Simulation summary

Q: What does PBEsol give for the sodium silver fluoride NaAgF6 (#148) (+2% axial strain in the [1-100] direction) (remark: doubtful: two programs disagree under PBEsol)?
A: The V/N is 15 Å³ per atom.

Q: What does HSE06 give for ordered CuInSe1.5S0.5 (#5) (under 4 GPa)?
A: The V/N is 23 Å³ per atom.

Q: What does r2SCAN give for NbTiMo2 (F-43m)?
A: The V/N is 16 Å³ per atom.

Task: estimate the CHGNet 0.3.0 (machine-learned potential) result for the sodium manganese hydride Na3MnH6 (#148).
Answer: V/N 10 Å³ per atom